Calculated properties

compound	case	functional	remark	energy change from the stoichiometric interface (relative to O2 and N2 at 0 K, uncorrected) [eV per O replaced]
ferroelectric o-phase (Pca21) Hf₀.₅Zr₀.₅O₂ (001) layer between two grounded W (110) contacts	8 cation planes thick, ordered alloy, bcc W strained to fit the film, abrupt single-domain model, polarization counted from cubic fluorite, with 1/2 O removed and 1/2 N added for each outermost cation at its top interface, polarized toward the top interface	r²SCAN+rVV10	not checked against measurements; includes any change in the interface's reconstruction	2.11